Computed values

At the ωB97M-V//ωB97X-D3(BJ) level, gaseous Hf(NMe2)3(SMe) (name: tris(dimethylamido)(methanethiolato)hafnium) (remark: the ion is at best metastable) shows a Hf 5d component of the MO hosting the attached electron after geometry relaxation of the anion of 62 %, a Hf 6s component of the MO hosting the attached electron after geometry relaxation of the anion of 12 %, a C 2p component of the MO hosting the attached electron after geometry relaxation of the anion of 6 %, a fraction of the excess-electron orbital not spanned by the occupied free-atom shells at the anion equilibrium geometry of 9 % and a root-mean-square radius of the excess electron's orbital at the optimized anion geometry of 2.2 Å.